Calculated properties

According to GGA-PBEsol, Al5BN6 (R3) has a unit-cell parameter a of 5.244 Å and a lattice constant c of 14.52 Å.

At the PBE+D3(BJ) level, Si substituting for In (site 3 of 4) in In4Se3S (P3m1) (1 in 16) shows a unit-cell parameter a of 4.009 Å, a lattice constant c of 16.26 Å, an average distance from the impurity site to the 4 nearest atoms of 2.308 Å and a per-atom volume change ΔV/V0 of -0.803 %.

At the LDA level, Pd substituting for Au in delta-AuSn (P63/mmc) (25% Pd) shows a unit-cell parameter a of 4.203 Å, a lattice constant c of 5.539 Å, an average distance from the impurity site to the 8 nearest atoms of 2.731 Å and a per-atom volume change ΔV/V0 of -3.888 %.

At the GGA-PBE level, Hf4CN3 (Pm-3m) shows a unit-cell parameter a of 4.573 Å.